{"compound": "unsupported (101) nanosheet comprising 6 cationic layers of t-ZrO2 (P42/nmc)", "system": "3.6 × 3.6 × 5.2 Å cell setting, bare surfaces, 1 Zr replaced by Ba in the 2nd cation layer and 1 O removed from the slab per 45 Å² cell", "method": "LDA on r2SCAN+rVV10 geometries", "remark": "the same calculation in r2SCAN+rVV10 missed its lab check; includes the doped film's leaving its phase with the dopants in the middle", "barium segregation energy from the film interior, negative if favorable [eV per Ba]": -0.652}